{"compound": "rhombohedral magnesium titanium nitride MgTiN2(11-20)", "space_group": "R-3m", "system": "10.5 Å slab", "method": "r2SCAN+D3(BJ)-ATM", "electron affinity (EA) [eV]": 3.34}
{"compound": "monoclinic HgZn3SSe3(010)", "space_group": "Cm", "system": "8.0 Å slab", "method": "GGA-PBEsol", "electron affinity (EA) [eV]": 4.20}
{"compound": "trigonal InGeTe3", "space_group": "P-31m", "system": "2D sheet, layer count 2", "method": "HSE12", "electron affinity (EA) [eV]": 4.24}
{"compound": "trigonal radium cadmium phosphide RaCd2P2(11-20)", "space_group": "P-3m1", "system": "6.6 Å slab", "method": "GGA-PBEsol", "electron affinity (EA) [eV]": 3.37}
{"compound": "orthorhombic cesium gold phosphide CsAu2P(010)", "space_group": "Cmcm", "system": "21.6 Å slab", "method": "rev-vdW-DF2", "electron affinity (EA) [eV]": 2.46}
{"compound": "trigonal InGa3P3Sb(11-20)", "space_group": "P3m1", "system": "6.0 Å slab", "method": "HISS+SOC", "electron affinity (EA) [eV]": 4.30}
{"compound": "monoclinic barium bismuth sulfide Ba4Bi2S(100)", "space_group": "C2/m", "system": "12.3 Å slab", "method": "HSE", "electron affinity (EA) [eV]": 1.89}
{"compound": "monoclinic Al3B2P4As(010)", "space_group": "Cm", "system": "7.1 Å slab", "method": "GGA-PBEsol", "electron affinity (EA) [eV]": 4.55}
{"compound": "trigonal cadmium zinc sulfide CdZn2S3(10-10)", "space_group": "P31m", "system": "5.8 Å slab", "method": "r2SCAN+D3(BJ)-ATM", "electron affinity (EA) [eV]": 3.45}
{"compound": "monoclinic KGeF2Cl(010)", "space_group": "P21/m", "system": "11.7 Å slab", "method": "HISS", "electron affinity (EA) [eV]": 1.92}
{"compound": "SrFeO6I", "space_group": "P312", "system": "(11-20) surface, 7.8 Å film", "method": "r2SCAN+rVV10", "remark": "not the ground state", "electron affinity (EA) [eV]": 5.75}
{"compound": "monoclinic strontium silver telluride SrAg2Te2(001)", "space_group": "C2/c", "system": "10.1 Å slab", "method": "HISS", "electron affinity (EA) [eV]": 2.79}